{"compound": "Ca2Au2PSb", "space_group": "No. 156", "system": "neutral vacancy on the P sublattice (V_P), 24-atom cell, from the pure elements", "method": "hybrid DFT (HSE06)", "remark": "doubtful: it includes the strain energy of another functional's geometry", "formation energy [eV]": 2.18}
{"compound": "LaTa3O9", "space_group": "Pnma", "system": "neutral Ta-on-La antisite, 52-atom cell, from the pure elements", "method": "DFT (r2SCAN)", "formation energy [eV]": 6.65}
{"compound": "Zr2TiMo3N6", "space_group": "No. 149", "system": "neutral vacancy on the N sublattice (V_N), 36-atom cell, from the pure elements", "method": "DFT (r2SCAN)", "remark": "doubtful: the cells may differ in a second way, such as a distortion that only some of them made, so their differences needn't come from the stated change", "formation energy [eV]": 3.09}
{"compound": "TiCuAl", "space_group": "No. 107", "system": "neutral vacancy on the Cu sublattice (V_Cu), 27-atom cell, from the pure elements", "method": "SG4", "formation energy [eV]": 1.27}
{"compound": "ordered GaSe0.75S0.25", "space_group": "No. 31", "system": "neutral vacancy on the S sublattice (V_S), 32-atom cell, from the pure elements", "method": "SevenNet-l3i5+D3(BJ) (machine-learned potential)", "formation energy [eV]": 2.72}
{"compound": "MnGeCl4", "space_group": "No. 12", "system": "neutral Cu at an interstitial site (Cu_i), 36-atom cell, from the pure elements", "method": "rVV10", "formation energy [eV]": 2.00}
{"compound": "InGa3N2As2", "space_group": "P3m1", "system": "neutral As vacancy (next to 1 Ga and 3 In), 32-atom cell, from the pure elements", "method": "DFT (r2SCAN)", "formation energy [eV]": -0.41}
{"compound": "AuCu5Ga2", "space_group": "No. 139", "system": "neutral Cu-on-Ga antisite defect (Cu_Ga), 32-atom cell, from the pure elements", "method": "DFT (PBEsol)", "formation energy [eV]": 0.35}
{"compound": "Ti2Nb2Ge7Si", "space_group": "No. 5", "system": "neutral vacancy on the Nb sublattice (V_Nb) (next to 8 Ge and 2 Si), 24-atom cell, from the pure elements", "method": "DFT (r2SCAN)", "formation energy [eV]": 2.83}
{"compound": "In2Ga2S3Se", "space_group": "No. 160", "system": "neutral vacancy on the In sublattice (V_In) (site 2 of 2), 32-atom cell, from the pure elements", "method": "r2SCAN+D3(BJ)", "formation energy [eV]": 3.09}
{"compound": "In4GaP3Sb2", "space_group": "I-4m2", "system": "neutral P vacancy (next to 2 Ga and 2 In), 30-atom cell, from the pure elements", "method": "r2SCAN+D3(BJ)", "remark": "doubtful: it includes the strain energy of another functional's geometry", "formation energy [eV]": 2.98}
{"compound": "Hf3Co2Ga4", "space_group": "No. 143", "system": "neutral vacancy on the Ga sublattice (V_Ga) (9-fold site), 27-atom cell, from the pure elements", "method": "MS0", "remark": "doubtful: it includes the strain energy of another functional's geometry", "formation energy [eV]": 1.87}
{"compound": "MgLaNi2Ga2", "space_group": "P-3m1", "system": "neutral Mg-on-Ni antisite, 24-atom cell, from the pure elements", "method": "SevenNet-0 (machine-learned potential)", "formation energy [eV]": 0.96}
{"compound": "Ti3GeO8", "space_group": "No. 3", "system": "neutral Ge-on-Ti antisite defect (Ge_Ti) (site 3 of 3), 24-atom cell, from the pure elements", "method": "hybrid DFT (HSE06)", "formation energy [eV]": 4.87}
{"compound": "RbK3Au2P2", "space_group": "No. 6", "system": "neutral Au-on-Rb antisite defect (Au_Rb), 32-atom cell, from the pure elements", "method": "hybrid DFT (HSE06)", "remark": "doubtful: it includes the strain energy of another functional's geometry", "formation energy [eV]": 0.44}
{"compound": "MoPd12", "space_group": "No. 204", "system": "neutral native Mo interstitial (Mo_i), 26-atom cell, Pd-rich", "method": "PET-MAD-S 1.6 (machine-learned potential)", "formation energy [eV]": 2.76}
{"compound": "Ta2MoZn", "space_group": "P4/mmm", "system": "neutral Zn vacancy, 32-atom cell, from the pure elements", "method": "DFT (r2SCAN)", "formation energy [eV]": 2.48}
{"compound": "TiRuGe", "space_group": "Pnma", "system": "neutral Ru-on-Ti antisite, 24-atom cell, from the pure elements", "method": "hybrid DFT (HSE06)", "remark": "doubtful: it includes the strain energy of another functional's geometry", "formation energy [eV]": 1.61}
{"compound": "InGaZnO4", "space_group": "No. 160", "system": "neutral S at an interstitial site (S_i), 28-atom cell, from the pure elements", "method": "DFT (r2SCAN)", "formation energy [eV]": 4.26}
{"compound": "KPO2H2", "space_group": "C2/c", "system": "neutral H vacancy, 24-atom cell, from the pure elements", "method": "r2SCAN+D3(BJ)-ATM", "formation energy [eV]": 1.47}
{"compound": "Au5In8Sb2", "space_group": "No. 8", "system": "neutral vacancy on the In sublattice (V_In) (site 4 of 8), 45-atom cell, from the pure elements", "method": "vdW-DF3-opt2", "remark": "doubtful: it includes the strain energy of another functional's geometry", "formation energy [eV]": 0.18}
{"compound": "HfTiS2Se2", "space_group": "Pm", "system": "neutral Se-on-S antisite (next to 2 Hf and 1 Ti), 24-atom cell, from the pure elements", "method": "PET-OMAD-S (machine-learned potential)", "remark": "doubtful: it includes the strain energy of another functional's geometry", "formation energy [eV]": 0.39}
{"compound": "Rb5AgSb2", "space_group": "No. 166", "system": "neutral vacancy on the Ag sublattice (V_Ag), 32-atom cell, from the pure elements", "method": "PBEsol+D3(BJ)", "remark": "doubtful: it includes the strain energy of another functional's geometry", "formation energy [eV]": 0.87}
{"compound": "TiNb3", "space_group": "Fm-3m", "system": "neutral Nb vacancy (next to 8 Nb), 32-atom cell, Ti-rich", "method": "PET-MAD-S 1.6 (machine-learned potential)", "formation energy [eV]": 2.25}